First-principles data

Compound  Symmetry  Case  Theory  Remark  Result
4H-SiC  -  substitutional Tc impurity at the Si site, 4H polytype, charge +1, spin 1, on the quasi-cubic site of Si, about C3v symmetry, nucleus: Si with 4 C at 1.88 to 1.90 Å, 3.15 Å from the atom with the most spin, mean of 9 alike  r2SCAN on HSE06 geometries  -  site spin magnetisation (Voronoi-cell integration) 0.021 electrons
monoclinic ZrO2  -  F interstitial next to a substitutional Nb impurity at the Zr site, charge -1, spin 1/2, about C1 symmetry, nucleus: Zr with 7 O at 2.04 to 2.30 Å, 3.8 Å from the atom with the most spin  DD-PBE0 on HSE06 geometries  -  site spin magnetisation (Voronoi-cell integration) 0.008 electrons
ZnO  -  substitutional Na impurity at the Zn site next to a substitutional Cu impurity at the Zn site, charge 0, spin 1, about Cs symmetry, nucleus: Cu with 4 O at 1.84 to 1.93 Å, part of the defect and with the most spin  r2SCAN on HSE06 geometries  -  site spin magnetisation (Voronoi-cell integration) 0.899 electrons
wurtzite AlN  P63mc  Si on Al's site next to Ti on Al's site, charge -1, spin 3/2, about C1 symmetry, nucleus: Ti with 4 N at 2.07 to 2.24 Å, part of the defect and with the most spin  PBEsol on HSE06 geometries  -  site spin magnetisation (Voronoi-cell integration) 1.687 electrons
hexagonal La2O3  -  substitutional Cu impurity at the La site, charge +1, spin 1/2, about C1 symmetry, nucleus: Cu with 4 O at 1.84 to 1.88 Å and 2 La at 3.21 Å, part of the defect, 3.65 Å from the atom with the most spin  DD-PBE0 on HSE06 geometries  a lower, rearranged state exists  site spin magnetisation (Voronoi-cell integration) -0.001 electrons
MgO  -  substitutional Ti impurity at the Mg site next to a substitutional Al impurity at the Mg site, charge 0, spin 3/2, about C2v symmetry, nucleus: Ti with 6 O at 2.23 to 2.24 Å, part of the defect and with the most spin  DD-PBE0 on HSE06 geometries  -  site spin magnetisation (Voronoi-cell integration) 2.270 electrons
rutile TiO2  -  substitutional Co impurity at the Ti site, charge 0, spin 1/2, about C1 symmetry, nucleus: Co with 6 O at 1.85 to 1.91 Å, part of the defect and with the most spin  HSE06  a lower, rearranged state exists  site spin magnetisation (Voronoi-cell integration) 1.044 electrons; site-projected net spin of s character (PAW sphere) 0.006 electrons; p contribution to the site's PAW-sphere spin magnetisation 0.013 electrons; atomic d spin population ρ_d (PAW sphere) 1.019 electrons
monoclinic HfO2  -  substitutional Y impurity at the Hf site next to a substitutional C impurity at the O site, charge +2, spin 1/2, on the O site with 3 Hf at a mean 2.08 Å, about C1 symmetry, nucleus: Y with 6 O at 2.14 to 2.29 Å and 1 C at 2.66 Å, part of the defect, 2.66 Å from the atom with the most spin  PBEsol on HSE06 geometries  -  site spin magnetisation (Voronoi-cell integration) 0.002 electrons
cubic Y2O3  Ia-3  Ge on Y's site, charge 0, spin 1/2, on the Y site with 6 O at a mean 2.28 Å, about C3 symmetry, nucleus: Y with 6 O at 2.26 to 2.31 Å, 5.17 Å from the atom with the most spin, mean of 3 alike  PBEsol on HSE06 geometries  this charge is never the stable one  site spin magnetisation (Voronoi-cell integration) 0.001 electrons
zinc-blende GaP  F-43m  Tc on Ga's site, charge -1, spin 1/2, about C3v symmetry, nucleus: P with 4 Ga at 2.35 to 2.37 Å, 6.02 Å from the atom with the most spin, mean of 3 alike  PBEsol on HSE06 geometries  -  site spin magnetisation (Voronoi-cell integration) 0.021 electrons
HfZrO4  Pc, monoclinic  substitutional Ti impurity at the Hf site next to a substitutional C impurity at the O site, polar orthorhombic phase, Hf and Zr in alternate (001) planes, charge -1, spin 1/2, on the O site with 2 Hf and 1 Zr at a mean 2.11 Å, about C1 symmetry, nucleus: Hf with 6 O at 2.04 to 2.27 Å and 1 C at 2.25 Å, 2.25 Å from the atom with the most spin  DD-PBE0 on HSE06 geometries  this charge is never the stable one  site spin magnetisation (Voronoi-cell integration) 0.006 electrons
quartz (SiO2)  P3221, trigonal  substitutional Sn impurity at the Si site next to a substitutional Al impurity at the Si site, charge 0, spin 1/2, about C1 symmetry, nucleus: Si with 4 O at 1.61 to 1.62 Å, 3.68 Å from the atom with the most spin  DD-PBE0 on HSE06 geometries  HSE06, which gave the structure, may spread the hole too far  site spin magnetisation (Voronoi-cell integration) 0.000 electrons
beta-Si3N4  -  N-site vacancy next to a substitutional Hf impurity at the Si site, charge 0, spin 1/2, on the N site with 3 Si at a mean 1.73 Å, about Cs symmetry, nucleus: Hf with 4 N at 2.01 to 2.74 Å, part of the defect and with the most spin  r2SCAN on HSE06 geometries  -  site spin magnetisation (Voronoi-cell integration) 0.266 electrons
zincblende SiGe  F-43m, cubic  Si-site vacancy next to a substitutional Sn impurity at the Ge site, an ordered alloy, charge +1, spin 1/2, about Cs symmetry, nucleus: Si with 3 Ge at 2.39 to 2.44 Å and 1 Sn at 2.71 Å, 4.37 Å from the atom with the most spin, mean of 2 alike  r2SCAN on HSE06 geometries  sensitive to the k-mesh  site spin magnetisation (Voronoi-cell integration) 0.013 electrons
Si  -  S on a lattice site next to Pt on a lattice site, charge -1, spin 1/2, about Cs symmetry, nucleus: Si with 4 Si at 2.36 to 2.39 Å, 4.03 Å from the atom with the most spin, mean of 2 alike  DD-PBE0 on HSE06 geometries  this charge is never the stable one  site spin magnetisation (Voronoi-cell integration) 0.017 electrons
HfSiO4  I41/amd, tetragonal  substitutional Ti impurity at the Hf site next to a substitutional P impurity at the Si site, charge -1, spin 1, about Cs symmetry, nucleus: Hf with 8 O at 2.12 to 2.31 Å, 3.6 Å from the atom with the most spin  r2SCAN on HSE06 geometries  -  site spin magnetisation (Voronoi-cell integration) 0.009 electrons
InP  -  In-site vacancy next to a substitutional Se impurity at the P site, charge -1, spin 1/2, about Cs symmetry, nucleus: P with 3 In at 2.51 to 2.53 Å, 4.02 Å from the atom with the most spin, mean of 2 alike  DD-PBE0 on HSE06 geometries  -  site spin magnetisation (Voronoi-cell integration) 0.029 electrons
alpha-Al2O3  -  substitutional Zr impurity at the Al site next to a substitutional Zr impurity at the Al site, charge -1, spin 1/2, about Ci symmetry, nucleus: Zr with 6 O at 2.07 to 2.23 Å, part of the defect and with the most spin, mean of 2 alike  r2SCAN on HSE06 geometries  -  site spin magnetisation (Voronoi-cell integration) 0.334 electrons
ZrSiO4  I41/amd, tetragonal  substitutional Al impurity at the Si site, charge 0, spin 1/2, about Cs symmetry, nucleus: Si with 4 O at 1.62 to 1.63 Å, 3.3 Å from the atom with the most spin  r2SCAN on HSE06 geometries  a lower, rearranged state exists  site spin magnetisation (Voronoi-cell integration) -0.001 electrons
rutile SnO2  P42/mnm  Co on Sn's site, charge +1, spin 1, about C2v symmetry, nucleus: Sn with 6 O at 2.05 to 2.11 Å, 3.7 Å from the atom with the most spin, mean of 4 alike  PBEsol on HSE06 geometries  the ground state is unsure; another electronic state than HSE06's; not a gapped ground state in this method  site spin magnetisation (Voronoi-cell integration) -0.001 electrons
wurtzite GaN  P63mc  Li on Ga's site next to Si on Ga's site, charge +1, spin 1, about C1 symmetry, nucleus: Si with 4 N at 1.73 to 1.80 Å, part of the defect, 3.87 Å from the atom with the most spin  HSE06  -  site spin magnetisation (Voronoi-cell integration) -0.001 electrons